DFT results

RuCu3Zn4 (space group P4/mmm), Al substituting for Zn, 1 in 16 by DFT (PBEsol) → energy of substitution -0.48 eV
Heusler MnRu2Sb, substitutional Cr impurity at the Mn site, 1/8 substitution by DFT (PBEsol) → energy of substitution 0.32 eV
AgCuAsO4 (space group I-4), Pb substituting for Ag, 1 in 4 by r2SCAN+rVV10 → energy of substitution -1.34 eV
monoclinic CoPd3Si4 (space group Pm), substitutional Ni impurity at the Co site, 1/4 substitution by hybrid DFT (HSE06) (remark: doubtful: it includes the strain energy of another functional's geometry) → energy of substitution -0.36 eV